Calculated properties

formula; space group; method; mean atomic volume [Å³ per atom]
V₄OF₁₁; C2, monoclinic; r2SCAN+U; 12.3